Computed values

A (010)-oriented surface of ZrTiSi2 [#26] (5.1 Å film) was studied in DFT-r2SCAN (remark: doubtful: it includes the strain energy of another functional's geometry), where its surface energy per unit area equals 2.4 J m⁻².
A (11-20)-oriented surface of WC-type NbN [#187] (4.4 Å film) was studied in DFT-PBEsol (remark: doubtful: it includes the strain energy of another functional's geometry), where its surface energy per unit area equals 3.2 J m⁻².
A (100)-oriented surface of HfO2 [#137] (5.3 Å film) was studied in DFT (LDA) (remark: doubtful: it includes the strain energy of another functional's geometry), where its surface energy per unit area equals 2.1 J m⁻².
Within MACE-MPA-0 (machine-learned potential), a (11-20)-oriented surface of MoSiC2 [#160] (4.7 Å film) is found to have a surface energy per unit area of 2.1 J m⁻².
Within DFT-PBE, the (11-20) surface of Mn2SbBi [P-6m2] (4.2 Å film) is found to have a surface energy per unit area of 0.6 J m⁻².
Within PW91, a (10-10)-oriented surface of wurtzite MgO (14.3 Å film) (remark: doubtful: it includes the strain energy of another functional's geometry) is found to have a surface energy per unit area of 1.3 J m⁻². Measurements on MgO (Fm-3m) find a surface energy of 1.2 J/m² (experimental).
Within DFT-r2SCAN, a (11-20)-oriented surface of Al2O3 [#160] (9.1 Å film) is found to have a surface energy per unit area of 1.7 J m⁻². Experiment gives Al2O3 (phase not stated) a mean surface energy of 0.905 J/m² (face).
Within DFT-r2SCAN, the (111) surface of cubic BaCl2 [Fm-3m] (8.4 Å film) is found to have a surface energy per unit area of 0.2 J m⁻².
A (11-20)-oriented surface of C2Si [#156] (7.4 Å film) was studied in Tersoff (force field), where its surface energy per unit area equals 1.4 J m⁻².
A (110)-oriented surface of WAlAs [#107] (11.6 Å film) was studied in DFT-PBEsol, where its surface energy per unit area equals 2.0 J m⁻².
Within MEAM (force field), the (111) surface of Pt3Al [Pm-3m] (4.5 Å film) is found to have a surface energy per unit area of 1.8 J m⁻².
A (010)-oriented surface of Li3AuS2 [#72] (5.6 Å film) was studied in DFT-PBE (remark: doubtful: it includes the strain energy of another functional's geometry), where its surface energy per unit area equals 0.5 J m⁻².
A (010)-oriented surface of Sn2Si2Ge3C [#8] (3.9 Å film) was studied in DFT-PBE, where its surface energy per unit area equals 0.4 J m⁻².
The (001) surface of α-cristobalite SiO2 [P43212] (5.3 Å film) was studied in DFT-PBEsol, where its surface energy per unit area equals 2.1 J m⁻². In experiments on SiO2 (amorphous), the mean surface energy is 0.27 J/m² (surface enthalpy).
A (10-10)-oriented surface of Au2CuSn3 [#164] (7.4 Å film) was studied in vdW-DF-cx (remark: doubtful: it includes the strain energy of another functional's geometry), where its surface energy per unit area equals 1.1 J m⁻².
The (11-20) surface of Li2ZrMoO6 [R-3] (5.1 Å film) was studied in DFT (LDA), where its surface energy per unit area equals 0.8 J m⁻².
A (010)-oriented surface of In2GaAsP2 [#9] (12.3 Å film) was studied in DFT-r2SCAN, where its surface energy per unit area equals 0.7 J m⁻².
Within r2SCAN+rVV10, the (110) surface of YScN2 [P4/mmm] (4.7 Å film) (remark: doubtful: it includes the strain energy of another functional's geometry) is found to have a surface energy per unit area of 1.3 J m⁻².
Within SevenNet-l3i5 (machine-learned potential), a (11-20)-oriented surface of Ga3PAsSb [#156] (8.1 Å film) is found to have a surface energy per unit area of 0.5 J m⁻².
Within DFT (LDA), the (110) surface of LaB5C [P4mm] (8.8 Å film) (remark: doubtful: it includes the strain energy of another functional's geometry) is found to have a surface energy per unit area of 2.4 J m⁻².
The (11-20) surface of GaAl4Sb5 [R3m] (6.5 Å film) was studied in DFT-PBEsol, where its surface energy per unit area equals 0.6 J m⁻².
Within DFT-PBEsol, the (100) surface of WTiO4 [I-4m2] (5.9 Å film) is found to have a surface energy per unit area of 1.5 J m⁻².
Within DFT-PBEsol, a (110)-oriented surface of TaWMo [#107] (6.7 Å film) is found to have a surface energy per unit area of 3.4 J m⁻².
A (100)-oriented surface of Ca4P2O [#139] (4.5 Å film) was studied in MACE-MPA-0 (machine-learned potential), where its surface energy per unit area equals 0.7 J m⁻².